Simulation summary

Q: What does r2SCAN give for an O atom (bonded to 1 In, 1 Ga and 1 Zn at 1.88 to 2.11 Å) in amorphous InGaZnO4 quenched at 270 K/ps (undefected host, quenched structure no. 7) (remark: such values missed their lab check; a learned potential made the glass)?
A: The quadrupole coupling C_Q of ¹⁷O is 5.73 MHz and the field-gradient asymmetry η is 0.31.